AlBaSi in P-6m2, No. 187 by DFT-r2SCAN -> magnetic moment per atom 0.00 μB/atom
Li6TiSi2O9 in Cmc21 by DFT-r2SCAN -> ε_elec from r2SCAN 2.81
fluorite-type Ga2Pt in Fm-3m, No. 225 by phonons alone in r2SCAN, at 300 K -> 300 K mean free path of conduction electrons 8.0 nm
AsS4Tl in Pnc2, No. 30 by r2SCAN, averaged at 300 K -> average hole effective mass 0.55 m0
AgGe2Se4Tm in Cm, No. 8 by r2SCAN+rVV10 -> E_nonpolar − E_polar 20.7 meV per atom, ferroelectric switching barrier 20.7 meV per atom
AlGeRe in P4/nmm, No. 129 by r2SCAN+rVV10 -> average volume per atom 14.2 Å³ per atom
IrPbTi6 in Pm-3, No. 200 by DFT-r2SCAN -> magnetic moment per atom 0.00 μB/atom
H7KMg2Na2 in I4/mmm, No. 139 by DFT-HSE06 -> calculated band gap Eg 4.33 eV